Calculated properties

Ag7Al2AuSb [Cm, monoclinic]
functional: r2SCAN+rVV10
density of states within about 0.4 eV of the Fermi energy: 0.278 states/eV per atom

Sc3Cu4Si4 [C2/m], Pb substituting for Si (3-fold site), 1 in 12
functional: hybrid DFT (HSE06)
density of states within about 0.4 eV of the Fermi energy: 0.182 states/eV per atom

Ag3AuSc2 [P4mm, tetragonal]
functional: hybrid DFT (HSE06)
density of states within about 0.4 eV of the Fermi energy: 0.287 states/eV per atom

MnS2 [Pm, monoclinic], neutral Cu interstitial, 24-atom cell
functional: rVV10
density of states within about 0.4 eV of the Fermi energy: 0.457 states/eV per atom
spin polarisation of the electronic states near the Fermi level: 7.92 %
total spin magnetic moment of the cell: 0.166 Bohr magnetons
maximum site-projected spin moment: 2.644 Bohr magnetons

Ca2La2Ag8Si7Ge [Imma], far pair
functional: DFT (LDA)
density of states within about 0.4 eV of the Fermi energy: 0.268 states/eV per atom

CaPt2Y [Fm-3m, cubic], Al atom occupying a Pt lattice site, 1 in 16
functional: DFT (r2SCAN)
density of states within about 0.4 eV of the Fermi energy: 0.452 states/eV per atom

Nb2Si2V [P4/mbm, tetragonal], neutral Si-site vacancy, 30-atom cell
functional: MS-B86bl
density of states within about 0.4 eV of the Fermi energy: 0.594 states/eV per atom

Nb2Pt5Rh5 [C2/m, monoclinic]
functional: hybrid DFT (HSE06)
density of states within about 0.4 eV of the Fermi energy: 0.605 states/eV per atom

Ti [P6/mmm]
functional: DFT (LDA)
density of states within about 0.4 eV of the Fermi energy: 1.124 states/eV per atom

B2Cr3 [P4/mbm, tetragonal], neutral Cr-on-B antisite defect, 30-atom cell
functional: HISS
density of states within about 0.4 eV of the Fermi energy: 0.361 states/eV per atom

NbTi2Zn [I4/mmm, tetragonal], neutral N interstitial, 36-atom cell
functional: DFT-PBEsol
density of states within about 0.4 eV of the Fermi energy: 0.969 states/eV per atom

In3Pt12Ti [P4/mmm, tetragonal], neutral Pt-site vacancy (site 3 of 5), 32-atom cell
functional: DFT (r2SCAN)
density of states within about 0.4 eV of the Fermi energy: 0.570 states/eV per atom

AlGa2InN2P2 [P1, triclinic]
functional: TM
density of states within about 0.4 eV of the Fermi energy: 0.062 states/eV per atom

Cu4RhTa [F-43m, cubic], Pd atom occupying a Cu lattice site, 25% Pd
functional: r2SCAN+SOC
density of states within about 0.4 eV of the Fermi energy: 0.535 states/eV per atom

SrMg6Al2 [P4/mmm], neutral N interstitial, 72-atom cell
functional: DFT-PBEsol
density of states within about 0.4 eV of the Fermi energy: 0.455 states/eV per atom

AgAu12In3 [Amm2, orthorhombic]
functional: WC
density of states within about 0.4 eV of the Fermi energy: 0.300 states/eV per atom

CGeSi2 [Pmm2, orthorhombic], neutral Ge-site vacancy (site 3 of 3), 48-atom cell
functional: r2SCAN+SOC
density of states within about 0.4 eV of the Fermi energy: 0.113 states/eV per atom

C2SV4Zn [P-6m2, hexagonal]
functional: r2SCAN+rVV10
density of states within about 0.4 eV of the Fermi energy: 0.587 states/eV per atom

pašavaite (Pb2Pd3Te2)
functional: vdW-DF2
density of states within about 0.4 eV of the Fermi energy: 0.324 states/eV per atom

AgBiNi6 [P4/mmm, tetragonal]
functional: hybrid DFT (HSE06)
density of states within about 0.4 eV of the Fermi energy: 0.365 states/eV per atom
spin polarisation of the electronic states near the Fermi level: -36.28 %
maximum site-projected spin moment: 0.698 Bohr magnetons

HfSi2 [C2/c], Zn substituting for Si (next to 6 Hf and 2 Si), 1 in 20
functional: r2SCAN+rVV10
density of states within about 0.4 eV of the Fermi energy: 0.195 states/eV per atom

G-phase Al16Ni7Ti6, Cd atom occupying an Al lattice site (12-fold site), 1 in 16
functional: DFT (r2SCAN)
density of states within about 0.4 eV of the Fermi energy: 0.400 states/eV per atom

Al2AsGaN2 [P3m1, trigonal]
functional: rMS-RPBEl
density of states within about 0.4 eV of the Fermi energy: 0.125 states/eV per atom

CrMnTiV [P4mm, tetragonal], Fe atom occupying a Mn lattice site, 1 in 8
functional: r2SCAN+rVV10
density of states within about 0.4 eV of the Fermi energy: 1.038 states/eV per atom